Computed values

With r²SCAN+rVV10, we obtain for the reaction N-H* + Cu(hfac)2 → N-Cu(hfac)* + Hhfac (first ligand exchange) on β-Si3N4 (0001) surface with NH2 and NH densities of 6.0 and 6.0 nm⁻², respectively (1.50 nm² surface cell) a d(H–O) at the TS (bond formed) of 1.02 Å, a d(Cu–N) at the TS (bond formed) of 1.83 Å, a d(N–H) at the TS (bond cleaved) of 1.74 Å, a transition-state interatomic distance of the Cu–O bond broken in the reaction, smaller of two values of 2.28 Å, a TS bond length of the longer of the two Cu–O bonds that are cleaved of 3.20 Å and a lower bound on the imaginary frequency of the transition state of 68 cm⁻¹.